DFT results

Ga2Na2Se3Te (space group C2) / HISS / volume per atom 27.9 Å3/atom
In3LiSb2Te2 (space group P-4m2) / PBEsol / volume per atom 33.4 Å3/atom
rocksaline MgMoN2 / PBEsol / static relative permittivity 15.5
As2AuIn3Te2 (space group P-4m2), sheared by +6.75% between the [110] and [001] axes / r²SCAN / calculated VBM–CBM gap 0.00 eV
IrMoTa2 (space group Fm-3m), at the lattice parameters of Ta2NbIr / WC / N(E) within ~0.2 eV of EF 0.767 states/eV per atom / ⟨vF⟩ 4.141 10⁵ m/s
B7NSb6 (space group R3) / AFQMC / atomisation energy per atom 4.216 eV/atom
sphalerite (zinc sulphide), sheared by +4.5% between the [110] and [001] axes / PBEsol / static relative permittivity 9.0 [expt.: unstrained ZnS (F-43m): static permittivity 8 (polycrystal, hot-pressed, at 8.5-12 GHz)]
CuRhScZr (space group F-43m), +2.25% biaxial strain parallel to (001), zero out-of-plane strain / PBEsol (remark: without LO-TO splitting) / highest Γ-point phonon frequency 226 cm-1
AsISn2 (space group R-3m) / r2SCAN+rVV10+SOC / volume per atom 30.3 Å3/atom
Na2PRb (space group R-3m) / PBEsol / Hill-averaged shear modulus GH 10.75 GPa / Young's modulus (Voigt–Reuss–Hill average) 25.68 GPa / C11 55.03 GPa / C12 13.64 GPa / C13 3.20 GPa
AgTa (space group P4/mmm) / RPA@r2SCAN / heat of formation 0.42 eV/atom
CdO4Zn3 (space group P-4m2) / r²SCAN / lowest optical phonon frequency at Γ (imaginary shown as negative) 64.29 cm-1
F2O3Sr2Zr (space group P4/nmm) / HSE06 / calculated direct band gap 5.667 eV
FeIn2Mn (space group Fm-3m) / r²SCAN / N(E) within ~0.2 eV of EF 0.495 states/eV per atom / ⟨vF⟩ 5.557 10⁵ m/s / degree of spin polarisation around EF -52.94 % / max. atomic spin moment ms 3.855 μ_B
BaCdZn (space group C2/m) / PBEsol / volume per atom 27.2 Å3/atom
Mg2SeTe (space group I-42d), ε_biax = -2.4% in the (001) plane / PBEsol / static relative permittivity 7.7
C4Cr2SiZr (space group P3m1) / r²SCAN (remark: doubtful: the average over energy may be far from the value at the Fermi level itself, and can even change the other way) / N(E) within ~0.2 eV of EF 0.394 states/eV per atom
MoTe2 (space group P63mc) / LDA (remark: doubtful: it includes the strain energy of another functional's geometry) / energy relative to the 2H phase 10.76 meV atom⁻¹
Au3Ti (space group Pm-3m) / LDA / magnetic moment 0.36 μ_B/atom
MoRh (space group P4/mmm) / r²SCAN / bulk modulus B0 291 GPa
In3Al2As5 (space group Imm2) / PET-MAD-S 1.6+D3(BJ) (machine-learned potential) / lowest optical phonon frequency at Γ (imaginary shown as negative) 49.02 cm-1 / direction-averaged lattice contribution to the thermal conductivity at 300 K 15.64 W/(m K) / κl,avg (300 K, no isotope scattering) 15.66 W/(m K)
tin(II) telluride (space group Pnma), under 1 GPa / HSE06 / calculated direct band gap 0.867 eV [expt.: SnTe (NaCl type, Fm-3m) at ambient pressure: band gap 0.18 eV (300 K)]
Mn2OsSi (space group Pmmm), -1.2% biaxial strain in the (100) plane / PBEsol (remark: doubtful) / volume per atom 11.8 Å3/atom
Mg3S2Se4Zn3 (space group Cm), uniaxial strain ε = +1% along [010] / HSE06 / volume per atom 23.6 Å3/atom
Ga2HfN2Nb3 (space group P3m1) / optPBE-vdW / N(E) within ~0.2 eV of EF 0.535 states/eV per atom
Ge3O6Sn (space group R3) / HLE16 (remark: doubtful) / average electron effective mass 1.20 m_e
HfPd2Si4V (space group P4/mmm) / LDA / N(E) within ~0.2 eV of EF 0.560 states/eV per atom
Cd2Cs2SnTe4 (space group C2/m) / PBEsol+U / volume per atom 36.9 Å3/atom
Ca2IP (space group R3m) / PET-OMAD-S (machine-learned potential) / lowest optical phonon frequency at Γ (imaginary shown as negative) 58.16 cm-1 / direction-averaged lattice contribution to the thermal conductivity at 300 K 1.947 W/(m K) / lattice thermal conductivity perpendicular to the c axis at 300 K 2.337 W/(m K) / c-axis component of the lattice thermal conductivity tensor at 300 K 1.168 W/(m K) / κl,avg (300 K, no isotope scattering) 1.954 W/(m K)
BeCd4Te5 (space group R3m), uniaxial strain ε = -1% along [0001] / PBEsol / lowest optical phonon frequency at Γ (imaginary shown as negative) 21.28 cm-1
lithium phosphate (space group P-43m) / SCAN+rVV10 / heat of formation -2.48 eV/atom [expt.: Li3PO4 (phase not stated): formation enthalpy -2095.8 kJ/mol (298.15 K)]
Zn7S2Se3Te2 (space group R3m) / HSE06 / calculated VBM–CBM gap 1.28 eV